tetragonal silicon disulfide, neutral point defect S_i, 24-atom cell, S-rich by PET-OMat-S (machine-learned potential) => defect formation energy 1.39 eV
Ge3N8Si3 in R3, neutral point defect V_Ge, 28-atom cell, from the pure elements by GGA-PBE (remark: doubtful: it includes the strain energy of another functional's geometry) => defect formation energy 7.76 eV
monoclinic zirconium dioxide in P21/c, neutral point defect H_i, 24-atom cell, Zr-rich by GGA-PBEsol (remark: doubtful: it includes the strain energy of another functional's geometry) => defect formation energy 1.74 eV
TaMoSe3Te in P3m1, neutral Se interstitial, 24-atom cell, from the pure elements by rVV10 => defect formation energy 2.31 eV